DFT results

When Sn(SO₄)F₂ (space group P2₁/c, no. 14) is calculated with r2SCAN, the modulus of rigidity (G) is 25 GPa and the Young modulus is 63 GPa.
We ran r2SCAN on Sr3SiO5 (space group P63mc) and found that its modulus of rigidity (G) is 44 GPa and its Young modulus is 113 GPa.
We ran r2SCAN+rVV10 on Sr₂Ca₅Zn₂As₂Se₆ (space group P-3m1, no. 164) and found that its modulus of rigidity (G) is 36 GPa and its Young modulus is 89 GPa.
We ran r2SCAN+rVV10 on Cs4AsSe4 (space group P-1) and found that its modulus of rigidity (G) is 6 GPa and its Young modulus is 15 GPa.
We ran r2SCAN+U on La₁₇Cu₆CmO₃₆ (space group C2/m, no. 12) and found that its modulus of rigidity (G) is 53 GPa and its Young modulus is 141 GPa.
When lithium niobate-type ZnGeO₃ is calculated with r2SCAN, the modulus of rigidity (G) is 115 GPa and the Young modulus is 295 GPa.
We ran r2SCAN on CuSO₃F (space group C2/m, no. 12) and found that its modulus of rigidity (G) is 6 GPa and its Young modulus is 16 GPa.
When Cd₃I₅ (space group P-3m1, no. 164) is calculated with r2SCAN+rVV10, the modulus of rigidity (G) is 9 GPa and the Young modulus is 23 GPa.
When LuCoC₂ (space group Amm2, no. 38) is calculated with r2SCAN, the modulus of rigidity (G) is 108 GPa and the Young modulus is 273 GPa.
We ran r2SCAN on GaO (space group R-3, no. 148) and found that its modulus of rigidity (G) is 40 GPa and its Young modulus is 107 GPa.
We ran r2SCAN on Mg3In28CrN32 (space group P3m1) and found that its modulus of rigidity (G) is 55 GPa and its Young modulus is 146 GPa.
When MgCd₂P₂ (space group P-3m1, no. 164) is calculated with r2SCAN+rVV10, the modulus of rigidity (G) is 26 GPa and the Young modulus is 68 GPa.
We ran r2SCAN on K7La5H2O10 (space group R-3m) and found that its modulus of rigidity (G) is 32 GPa and its Young modulus is 82 GPa.
When PaRhIr2Au2 (space group C2/m) is calculated with LDA, the modulus of rigidity (G) is 74 GPa and the Young modulus is 202 GPa.
We ran PBEsol on Cu2Ga (space group R3m) and found that its modulus of rigidity (G) is 68 GPa and its Young modulus is 175 GPa.
We ran r2SCAN on W2OsN (space group P-6m2) and found that its modulus of rigidity (G) is 227 GPa and its Young modulus is 570 GPa.
We ran r2SCAN on Ni₃Ru₂Al₆ (space group P-3m1, no. 164) and found that its modulus of rigidity (G) is 112 GPa and its Young modulus is 276 GPa.
When Ba₃Cd₂As₂S₂ (space group R-3m, no. 166) is calculated with r2SCAN+rVV10, the modulus of rigidity (G) is 29 GPa and the Young modulus is 72 GPa.
We ran r2SCAN+rVV10 on Pb₅Ti₄O₁₃ (space group Pmmn, no. 59) and found that its modulus of rigidity (G) is 42 GPa and its Young modulus is 105 GPa.
When CsCl-type HfPd is calculated with r2SCAN, the modulus of rigidity (G) is 29 GPa and the Young modulus is 81 GPa.
We ran r2SCAN+U on SrLaMnSbO₆ (space group Pc, no. 7) and found that its modulus of rigidity (G) is 64 GPa and its Young modulus is 167 GPa.
When Mg₂W₃N₅ (space group P-6m2, no. 187) is calculated with r2SCAN, the modulus of rigidity (G) is 201 GPa and the Young modulus is 491 GPa.
We ran r2SCAN on Pt₁₄CuGe (space group P2, no. 3) and found that its modulus of rigidity (G) is 44 GPa and its Young modulus is 125 GPa.
When NiGaSi (space group F-43m) is calculated with r2SCAN, the modulus of rigidity (G) is 52 GPa and the Young modulus is 139 GPa.
When Ra₄BaO₅ (space group R-3m, no. 166) is calculated with r2SCAN+rVV10, the modulus of rigidity (G) is 29 GPa and the Young modulus is 77 GPa.
When Ta₂O₅ (space group C2/m, no. 12) is calculated with r2SCAN, the modulus of rigidity (G) is 64 GPa and the Young modulus is 174 GPa. Experimentally, Ta2O5 (amorphous) has a Young's modulus of 140 GPa (500 nm thick deposited film, nanoindentation). Experimentally, Ta2O5 (phase not stated) has a shear modulus of 58 GPa (effective C44 of textured sputtered film, surface acoustic waves).
When NaLa(O₂)₂ (space group P-1, no. 2) is calculated with r2SCAN, the modulus of rigidity (G) is 38 GPa and the Young modulus is 99 GPa.
We ran r2SCAN+U on NiFe5O9 (space group P-1) and found that its modulus of rigidity (G) is 87 GPa and its Young modulus is 229 GPa.
When YZr₃₆Ni₁₁N₁₂ (space group Pmm2, no. 25) is calculated with r2SCAN, the modulus of rigidity (G) is 79 GPa and the Young modulus is 203 GPa.
When Tl2ThTe3 (space group C2/m) is calculated with r2SCAN, the modulus of rigidity (G) is 15 GPa and the Young modulus is 37 GPa.
When LiBaZnInF₆ (space group F-43m, no. 216) is calculated with r2SCAN, the modulus of rigidity (G) is 31 GPa and the Young modulus is 82 GPa.
We ran r2SCAN on AlVO₃ (space group R3c, no. 161) and found that its modulus of rigidity (G) is 99 GPa and its Young modulus is 261 GPa.